- intermetallic Mg6GaSn [P4/mmm]: HSE03 N(E) within ~0.2 eV of EF 0.302 states/eV per atom
- intermetallic NiCuAl [Cmcm]: vdW-DF3-opt1 N(E) within ~0.2 eV of EF 0.287 states/eV per atom
- intermetallic Zr2FeHg [P4/mmm]: PBEsol+SOC N(E) within ~0.2 eV of EF 0.881 states/eV per atom, maximum local spin moment 0.969 Bohr magnetons, largest orbital moment magnitude on any atom 0.028 Bohr magnetons
- intermetallic RhZnSn [F-43m], using the AgZnSn cell parameters: hybrid DFT (HSE06) N(E) within ~0.2 eV of EF 0.472 states/eV per atom, ⟨vF⟩ 9.328 10⁵ m/s
- BaFeO3 (barium iron oxide) [Pm-3m], -0.75% (001) biaxial strain: DFT-PBEsol N(E) within ~0.2 eV of EF 0.227 states/eV per atom, spin polarization near the Fermi level -23.80 %, maximum local spin moment 2.739 Bohr magnetons, strain energy Es 1.240 meV per atom, average in-plane normal stress (+ tensile, − compressive) -2.317 GPa
- Mg2Pd3Sb (magnesium palladium antimonide) [P-3m1]: r2SCAN+SOC N(E) within ~0.2 eV of EF 0.329 states/eV per atom
- intermetallic Ti3Ag [Pm-3n], -1% (001) biaxial strain: HISS N(E) within ~0.2 eV of EF 0.690 states/eV per atom, strain energy Es 1.674 meV per atom, average in-plane normal stress (+ tensile, − compressive) -2.029 GPa
- PtNi3Se6 [R3]: PBEsol+SOC N(E) within ~0.2 eV of EF 0.567 states/eV per atom
- CoGe (cobalt germanide) [Pnma]: hybrid DFT (HSE06) N(E) within ~0.2 eV of EF 0.340 states/eV per atom
- Cr2Tl [I4/mmm]: hybrid DFT (HSE06) N(E) within ~0.2 eV of EF 0.488 states/eV per atom, ⟨vF⟩ 5.356 10⁵ m/s
- intermetallic Nb3Co4Cu [I4/mmm], using the Nb3Ru4Cu cell parameters: DFT-PBEsol N(E) within ~0.2 eV of EF 0.817 states/eV per atom, spin polarization near the Fermi level 67.96 %, maximum local spin moment 1.069 Bohr magnetons
- ordered In0.5Al1.5NAs [P3m1], shear strain of +2.4% between the [1-100] and [11-20] directions: revTPSS N(E) within ~0.2 eV of EF 0.069 states/eV per atom
- intermetallic HfWPt4 [Pmmm]: vdW-DF-cx N(E) within ~0.2 eV of EF 0.510 states/eV per atom
- ordered CdS0.5Se0.5 [I41/amd], +1.5% (001) biaxial strain: PBEsol+SOC N(E) within ~0.2 eV of EF 0.241 states/eV per atom
- YPd6Si (yttrium palladium silicide) [P4/mmm]: HSE12s N(E) within ~0.2 eV of EF 0.197 states/eV per atom
- intermetallic PdIn [Pnma]: hybrid DFT (HSE06) N(E) within ~0.2 eV of EF 0.292 states/eV per atom
- intermetallic V3Re [Fm-3m]: r2SCAN+SOC N(E) within ~0.2 eV of EF 0.967 states/eV per atom
- CuO (copper oxide) [P42/mmc], under uniaxial strain of -0.8% in the [100] direction: hybrid DFT (HSE06) N(E) within ~0.2 eV of EF 0.365 states/eV per atom, ⟨vF⟩ 4.111 10⁵ m/s, strain energy Es 0.273 meV per atom, uniaxial normal stress (compression negative) -0.974 GPa
- SnGe2C [R3m], external pressure of 6 GPa: r2SCAN+SOC N(E) within ~0.2 eV of EF 0.035 states/eV per atom
- MoIrAl [Imma]: DFT-PBEsol N(E) within ~0.2 eV of EF 0.699 states/eV per atom, ħω_p (directional average) 4.495 eV, direction-averaged resistivity scaling figure of merit (ρ0λ) 10.58 10⁻¹⁶ Ω m²
- intermetallic TiNbMoAl [P4mm]: hybrid DFT (HSE06) N(E) within ~0.2 eV of EF 0.295 states/eV per atom, ⟨vF⟩ 2.968 10⁵ m/s, Hill-averaged shear modulus GH 83.51 GPa, Hill-averaged Young's modulus 214.7 GPa, elastic stiffness constant C11 296.4 GPa, elastic stiffness constant C12 112.1 GPa
- intermetallic Ti2CuAl3 [Cmmm], using the Ti2PtAl3 cell parameters: hybrid DFT (HSE06) N(E) within ~0.2 eV of EF 0.297 states/eV per atom
- PtSe2 (platinum selenide) [Pnnm]: WC N(E) within ~0.2 eV of EF 0.523 states/eV per atom
- intermetallic Ca2Pt3Zn [R-3m]: DFT (r2SCAN) N(E) within ~0.2 eV of EF 0.297 states/eV per atom, ħω_p (directional average) 3.939 eV, ωp (basal plane) 3.578 eV, c-axis Drude plasma frequency 4.578 eV, direction-averaged resistivity scaling figure of merit (ρ0λ) 20.62 10⁻¹⁶ Ω m², resistivity–mean free path product in the basal plane 23.51 10⁻¹⁶ Ω m²
- CaScCu2Si2 (calcium scandium copper silicide) [P-3m1]: vdW-DF3-opt2 N(E) within ~0.2 eV of EF 0.424 states/eV per atom
- intermetallic Au2AgNiIn2 [P-4m2]: r2SCAN+rVV10 N(E) within ~0.2 eV of EF 0.486 states/eV per atom
- intermetallic Ta2Pd [I4/mcm], using the Ta2Ni cell parameters: MS-PBEl N(E) within ~0.2 eV of EF 0.876 states/eV per atom
- ZrAg5O3 (zirconium silver oxide) [P31m]: AM05 N(E) within ~0.2 eV of EF 0.151 states/eV per atom, elastic stiffness constant C11 109.8 GPa, elastic stiffness constant C12 71.19 GPa, elastic stiffness constant C13 67.21 GPa, elastic stiffness constant C33 156.0 GPa, elastic stiffness constant C44 10.17 GPa
- TaNi2Si2 (tantalum nickel silicide) [I4/mmm], using the HfNi2Si2 cell parameters: DFT (r2SCAN) N(E) within ~0.2 eV of EF 0.437 states/eV per atom
- ordered Zr0.5Ti0.5Ir3 [P4/mmm]: DFT (r2SCAN) N(E) within ~0.2 eV of EF 0.679 states/eV per atom
- Pt5Tl [Cmmm]: DFT (r2SCAN) N(E) within ~0.2 eV of EF 0.928 states/eV per atom
- intermetallic HfTa2Ru3 [P4/mmm], using the HfZr2Ru3 cell parameters: MS2 N(E) within ~0.2 eV of EF 1.308 states/eV per atom